DFT results

We ran r2SCAN+rVV10 on the etch step (*As)2(*AsH)GaF → the surface without it + GaF(g) (GaF leaving; once the site has reacted with 1 HF) on bare GaAs(110) (1.35 nm² cell) (remark: not checked against measurements; a spin crossing wasn't calculated; a structure isn't fully relaxed; it's only for a move to another site; the saddle may be that of another motion) and found that its E_act is 2.66 eV and its backward barrier from the surface-bound products is 0.97 eV.

When the reaction SiH2Cl* + H* → SiH2* + HCl(g) (elimination from an adsorbed fragment; the group's Cl leaves with the other site's H) at two bonded surface atoms (Si-SiH2Cl and C-H) on otherwise hydrogen-terminated 4H-SiC(11-20) surface (calculated in a cell of 1.07 square nanometers) is calculated with RPBE//r2SCAN+rVV10 (remark: not checked against measurements; the reference surface relaxed to a lower form), the reaction barrier is 3.61 eV and the backward activation energy from the adsorbed product complex is 0.98 eV.